- monoclinic Sr$_{4}$Pd$_{2}$Ga$_{3}$ (C2/m): r²SCAN shear elastic modulus 17.3 GPa, tensile modulus 44.9 GPa, Poisson coefficient 0.30, density 5.18 g/cm^3, bulk modulus 36.2 GPa, universal elastic anisotropy index 0.90
- Zn3(HPO4)(SeO3)2·H2O (P-1): r2SCAN shifted to the HSE06 gap direct absorption onset at α = 1 μm⁻¹ 6.34 eV, calculated optical absorption onset relative to E$_{g}$ 0.17 eV, direct absorption onset at α = 10 μm⁻¹ 6.60 eV, direct optical absorption coefficient α at λ = 589 nm 0.00 per μm, ideal solar cell efficiency for a 0.5 μm thick absorber with direct absorption only 0.0 %